First-principles data

formula  symmetry  method  nearest neighbours (Mg–Ga) [Å]  nearest neighbours (In–In) [Å]
Mg4InGa5  P4/mmm  r2SCAN meta-GGA  2.92  3.09